Calculated properties

## gaseous Ir(OOH)F5
ωB97X-D3(BJ) results
remark: spin-contaminated
dipole moment: 3.82 D

## Ta₅N₆ (tantalum nitride) [No. 193], Zn_Ta center, lowest-energy inequivalent site
r2SCAN meta-GGA results
Bader charge of Zn: 1.26 e
magnetic moment of Zn: 0 μB
relaxation volume: -1.0 Å³
shortest Zn-N distance: 2.15 Å